crystal & system & theory & remark & result \\
\hline
amorphous-phase InGaZnO4 & Zn atom (bonded to 4 O at 1.89 to 2.14 Å), defect-free quenched configuration #6 & LAK on r2SCAN geometries & such values missed their lab check; a learned potential made the glass & ⁶⁷Zn NQCC (C_Q) 20.7 MHz \\
amorphous In-Ga-Zn-O (In:Ga:Zn = 1:3:6) & Zn atom (bonded to 4 O; 2.29 Å from the defect) at an O vacancy holding one H (charge -1; as H on metal; the missing O was bonded to 1 Ga and 3 Zn; nearest metals Zn at 1.4 Å, Zn at 1.4 Å, Zn at 1.6 Å, Zn at 3.4 Å and Zn at 3.4 Å) & HSE06 on r2SCAN geometries & such values missed their lab check; a learned potential made the glass; metals trap two of the electrons, and in HSE06 such forms are almost never as stable as charge +1 & ⁶⁷Zn NQCC (C_Q) 19.0 MHz \\
amorphous GaZnO_x (Ga/Zn = 1/1) & Zn atom (bonded to 4 O; 3.82 Å from the defect) at interstitial H (charge +1; as a hydroxyl; nearest metals Ga at 2.4 Å, Ga at 2.4 Å, Ga at 2.9 Å, Ga at 3.1 Å and Ga at 3.7 Å) & r2SCAN meta-GGA & such values missed their lab check; a learned potential made the glass & ⁶⁷Zn NQCC (C_Q) -13.3 MHz; EFG asymmetry parameter η 0.34 \\
amorphous Ga-Zn oxide (Ga:Zn = 2:1) & Zn atom (bonded to 4 O at 1.92 to 2.01 Å), defect-free, quenched sample 2 & r2SCAN meta-GGA & such values missed their lab check; a learned potential made the glass & ⁶⁷Zn NQCC (C_Q) 10.1 MHz; EFG asymmetry parameter η 0.74 \\
amorphous In-Zn oxide (In:Zn = 1:3) & Zn atom (bonded to 4 O; 2.58 Å from the defect) at interstitial H (charge -1; as H on metal; nearest metals Zn at 1.7 Å, Zn at 1.8 Å, Zn at 2.5 Å, Zn at 2.6 Å and Zn at 3.0 Å) & LAK on r2SCAN geometries & such values missed their lab check; a learned potential made the glass; usually not the lowest form at this charge; includes a lasting rearrangement of the glass; the sign means little, as η is near 1 & ⁶⁷Zn NQCC (C_Q) 20.7 MHz \\
amorphous In-Zn oxide (In:Zn = 1:1) & Zn atom (bonded to 4 O; 3.67 Å from the defect) at an O vacancy (charge 0; the missing O was bonded to 2 In and 1 Zn; nearest metals Zn at 1.7 Å, In at 1.7 Å, In at 2.1 Å, In at 3.2 Å and In at 3.4 Å) & LAK on r2SCAN geometries & such values missed their lab check; a learned potential made the glass & ⁶⁷Zn NQCC (C_Q) -23.4 MHz \\